DFT results

Q: What does LC-ωPBE-D3(BJ)/SMD//B3LYP-D4 with no outer waters give for the aqueous conversion of [Ca(C6H4O2)(H2O)6] (capped octahedral, singlet, ligand bound by 1 phenolic O) to [Ca(C6H4O2)(H2O)7] (square antiprismatic, singlet, ligand bound by 1 phenolic O) (balanced by liquid water; ligand, in any protonation state: catecholate) (remark: not checked against measurements)?
A: The Gibbs energy change under standard-state conditions at 25 °C is 8.9 kJ mol⁻¹.

Q: What does r²SCAN+rVV10 give for a surface Ta atom (bonded to 5 N, and to N of the adsorbate; 0.5 Å below the adsorbate-free surface's top heavy atom) beside intact adsorbed pyridine on clean (100) facet of the cubic polymorph of TaN (distorted structure) (0.65 nm⁻² coverage) (remark: the thin slab distorts; the surface is metastable, as it has a lower form)?
A: The length of the shortest tantalum–nitrogen bond is 2.17 Å, the longest Ta-N bond distance is 2.33 Å and the Ta–N bond length to the adsorbate is 2.14 Å.

Task: estimate the r²SCAN+rVV10//rev-vdW-DF2 result for the reaction Al(CH3CH(CH2)CH3)2I* → Al(CH3CH(CH2)CH3)I* + CH3CH(CH2)CH3* on Al-terminated γ-TiAl(110) (remark: the same calculation in rev-vdW-DF2 missed its lab check; the slab's lower magnetic state isn't used).
Answer: activation energy from the adsorbed reactant 0.02 eV and TS energy vs. gas-phase reactant -1.65 eV

Task: estimate the ωB97M-V//PBE0-D3(BJ) result for the gas-phase reaction Te(tBu)2 + H2O → Te(tBu)(OH) + isobutane (remark: not checked against measurements; the barrier from the reactants' complex may be much higher).
Answer: ΔH^‡ at 298 K for one step, referenced to isolated reactants 237.8 kJ mol⁻¹, single-step Gibbs energy of the transition state relative to separated reactants at 298 K and 1 bar 278 kJ mol⁻¹, single-step Gibbs energy of the transition state relative to separated reactants at 500 K and 1 bar 307 kJ mol⁻¹ and single-step Gibbs energy of the transition state relative to separated reactants at 700 K and 1 bar 336 kJ mol⁻¹

Task: estimate the LAK ΔSCF on r²SCAN geometries result for an O atom (neighbours Ga at 1.92 Å (which has 4 O), Ga at 1.99 Å (4 O), In at 2.10 Å (5 O), Zn at 2.32 Å (4 O); 3.8 Å from the defect) at an O vacancy (charge +2; the missing O was bonded to 2 Ga and 1 Zn; nearest metals Zn at 1.9 Å, Ga at 2.2 Å, Zn at 2.5 Å, Zn at 2.6 Å and Ga at 2.9 Å) in amorphous indium gallium zinc oxide with an atomic ratio of In:Ga:Zn = 1:1:2 (remark: not checked against measurements; a learned potential made the glass; includes a lasting rearrangement of the glass; without the cell's charged background, about 0.2 eV higher per unit of positive charge).
Answer: O 1s binding energy relative to the average for oxygen in the defect-free film 1.11 eV

Task: estimate the RPBE result for the silicon self-interstitial (Si<sub>i</sub>) in Pd<sub>2</sub>Si [P-62m] (remark: the same calculation in r2SCAN missed its lab check on diffusion in compounds; a lower path may exist; the crystal distorts easily, so it may depend on the cell).
Answer: migration barrier in the basal plane 2.88 eV and activation energy for diffusion in the basal plane (formation + migration), stoichiometric crystal at 300 °C 3.35 eV

Task: estimate the ωB97M(2) with measured sublimation enthalpies result for the reaction NiCl2(g) + H2(g) → Ni(s) + 2 HCl(g) (remark: the same calculation in ωB97M-V missed its lab check).
Answer: 298 K reaction enthalpy -1.04 eV

Q: What does rev-vdW-DF2//r²SCAN+rVV10 give for the reaction In* + F* + SiH4(g) → InH* + SiH3F(g) at a top In atom (originally bonded to 6 F) on (01-12) facet of InF<sub>3</sub> (periodic surface cell, 1.17 nm² in area) (remark: not checked against measurements; a state may be metastable)?
A: The reaction energy of ligand uptake is 0.02 eV.